DFT results

With r2SCAN+D3(BJ), we obtain for Mg6TeS5 in Cm a mean electron mass of 0.28 m_e. With TASK, we obtain for TlCdFBr2 in P21/m (remark: doubtful) a mean electron mass of 0.66 m_e. Calculations on HfZr2S6 in C2/m with AM05 yield a mean electron mass of 0.57 m_e. Calculations on CuAgGa2Br8 in C2 with DFT-PBEsol yield a mean electron mass of 0.39 m_e. Calculations on Ti2Sn3C5 in P3m1 with DFT-PBEsol yield a mean electron mass of 0.74 m_e. Calculations on CsBrF2 in P63/mmc with BLYP (remark: doubtful: it relaxed to a cell whose proportions differ from the given one's by over 8%) yield a mean electron mass of 1.28 m_e. With DFT (LDA), we obtain for AuH4WNS4 in I-4 a mean electron mass of 3.02 m_e. Calculations on BaCdTe2 in I-4m2 with DFT-PBEsol (remark: doubtful) yield a mean electron mass of 0.33 m_e. Calculations on SrHgC2O6 in R-3 with mBEEF yield a mean electron mass of 0.95 m_e. With DFT-PBEsol, we obtain for Nb4Co4Ga2BiSb in I-4 (remark: doubtful) a mean electron mass of 0.29 m_e. Calculations on MgZnCdBeSe4 in I-4 with GLLB-SC yield a mean electron mass of 0.19 m_e. Calculations on Li2PbBr4 in C2/m with LAK yield a mean electron mass of 0.51 m_e.